Calculated properties

tetragonal (P42/nmc) Hf0.5Zr0.5O2 with uncompensated O vacancies on 3.12% of the O sites, -2% biaxial strain relative to the polar phase's (001) plane, lowest-energy orientation for this phase, one Hf16Zr16O62 SQS cell by r2SCAN+rVV10 (remark: this method missed its lab check) → εr^S (static, mean) 57.9, static dielectric constant ε33 along the film normal (fixed strain, 4-fold axis along the normal) 17.8, lowest eigenvalue of the clamped static dielectric tensor 17.8, intermediate principal static κ at fixed strain 68.8, highest principal static relative permittivity at constant strain 87.2
Y,Ce-codoped polar orthorhombic (Pca2_1) HfO2 with Y on 6.25% and Ce on 3.12% of the cation sites and compensating vacancies on 1.56% of the O sites, 0 GPa, Hf29Y2CeO63 quasirandom supercell, single configuration by r2SCAN+rVV10 → εr^S (static, mean) 21.7, clamped static relative permittivity along a (long axis) 19.3, κ along b (static, fixed strain) 22.8, static dielectric constant along the polar c axis at fixed strain 22.8
a (110) superlattice of perovskite SrTiO3 and SrHfO3, 1 and 3 cation planes in turn, stress-free, space group P21, pseudocubic axes a ≤ b, single domain at 0 K and fixed strain by r2SCAN+rVV10 with PBEsol's Born charges and ε∞ (remark: not checked against measurements; the cell is polar, so this may be a frozen ferroelectric's response; omits the quantum motion that keeps real SrTiO3 non-polar) → average static dielectric constant 32.2, cross-plane static dielectric constant κ 37.3, static εr (E ∥ a) 35.0, static relative permittivity along the b axis 35.1, static dielectric tensor component εcc 26.6
polar o-Hf0.25Zr0.75O2 with 6.25% of the cations replaced by Gd and 1.56% of the O sites left vacant as compensation, 0 GPa, Zr23Hf7Gd2O63 quasirandom supercell, single configuration by r2SCAN+rVV10 → εr^S (static, mean) 24.3, clamped static relative permittivity along a (long axis) 20.8, κ along b (static, fixed strain) 25.4, static dielectric constant along the polar c axis at fixed strain 26.6